First-principles data

Within HSE06, a neutral Hf vacancy in monoclinic HfO2 (P21/c) (24-atom cell) is found to have a calculated maximum bandgap in the neighbourhood of the Fermi energy of 3.035 eV, a calculated energy gap between occupied and unoccupied states of 0.363 eV, a total magnetization of the cell of 4 Bohr magnetons and a largest single-site spin moment (m_max) of 0.747 Bohr magnetons. Experiment gives undoped HfO2 (monoclinic, P21/c) a band gap of 5.7 eV. Sc4Y3N7 (C2/m) was studied in optB88-vdW, where its calculated energy gap between occupied and unoccupied states equals 0.096 eV. Within PET-MAD-S 1.6 (machine-learned potential), WN (P63mc) is found to have a formation energy from the elements of -0.2 eV per atom. As measured, WN (phase not stated) has a formation enthalpy of -0.124 eV/atom. Within LDA, a sheet of WS3 (P4/ncc) (1 layer) is found to have an ionization energy of 6.0 eV. Within SCAN, a silicon-on-aluminum substitution (next to 8 Al and 4 Ta) in Ta3Al5 (P4/mmm) (20% Si doping) is found to have a DOS within ~0.4 eV of EF of 0.463 states/eV per atom. Within HSEsol, the neutral tantalum vacancy (site 1 of 3) in Ta3NbO10 (Amm2) (supercell size: 28 atoms) (remark: doubtful) is found to have a calculated maximum bandgap in the neighbourhood of the Fermi energy of 0.539 eV. The (001) face of fcc lanthanum metal (20.4 Å thick film) was studied in PBEsol (remark: doubtful), where its DOS within ~0.2 eV of EF equals 1.628 states/eV per atom. Cu2InGaO4 (P-3m1) was studied in SevenNet-0 (machine-learned potential) (remark: without LO-TO splitting), where its top zone-centre optical mode equals 719 cm-1. Within HSE06@PBE, InGaAlP3 (P3m1) is found to have a calculated direct gap Eg,dir of 1.778 eV. Within WC, the (11-20) face of Cd2SeTe (P3m1) (11.3 Å thick film) is found to have a calculated band gap of 1.2 eV. Within r2SCAN+rVV10, a nanosheet of zinc(II) chloride (ZnCl2) (R-3m) (1-layer-thick film) is found to have an ionization energy of 8.2 eV. Within PBE, the neutral carbon vacancy (site 3 of 3) in Si7C3 (Cm) (supercell size: 30 atoms) is found to have an avg. 1NN radial relaxation around the defect (+ outward, − inward) of -0.243 Å and a maximum change in position of a host atom of 1.386 Å.